{"formula": "(110) tetragonal MoIr₃Al₂ surface", "sg": "P4/mmm", "case": "12.2 Å film", "xc": "r²SCAN", "D(E) averaged from about 0.2 eV below to about 0.2 eV above EF [states/eV per atom]": 0.485}
{"formula": "(101̄0) hexagonal Sc₃RhNi₂Sn₃ surface", "sg": "P6̄2m", "case": "18.8 Å film", "xc": "PBEsol", "D(E) averaged from about 0.2 eV below to about 0.2 eV above EF [states/eV per atom]": 0.535}